Within PBEsol, TiZrCl₄F₂ (I4/mmm) is found to have a ΔEf of -2.24 eV atom⁻¹.

Within r2SCAN, AgBa₂ReO₆ (silver barium rhenium oxide) (Fm3̄m) (remark: doubtful: two programs disagree under PBEsol) is found to have a me* of 3.80 m_e.

intermetallic Ta₂Ga₅Co (C222) was studied in MACE-MPA-0 (machine-learned potential), where its K0 equals 155 GPa.

Within r2SCAN, BaMg₅P₄ (barium magnesium phosphide) (P3̄m1) is found to have a volume of 22.2 Å3/atom.

V2WTi2 (R-3m) was studied in PBEsol, where its ρ0λ within the basal plane equals 6.536 10⁻¹⁶ Ω m², its ρλ along the c-axis equals 10.45 10⁻¹⁶ Ω m², its ν (Hill average) equals 0.399, its longitudinal sound speed in the polycrystalline material equals 5.218 km s⁻¹, its S-wave velocity of the polycrystalline material equals 2.143 km s⁻¹ and its Debye characteristic temperature from elastic data equals 295.2 K.

Within SOGGA, intermetallic MgTi₂Au₃ (P4/mmm) is found to have a magnetic moment of 0.14 μB/atom.

Within r2SCAN, intermetallic Pt₂AgAu₅ (I4/mmm) is found to have a lowest ω_opt(Γ) (< 0 if imaginary) of 55.51 cm^-1.

NbRhCu4 (F-43m) (at 9 GPa) was studied in r2SCAN, where its lowest ω_opt(Γ) (< 0 if imaginary) equals 106.6 cm^-1.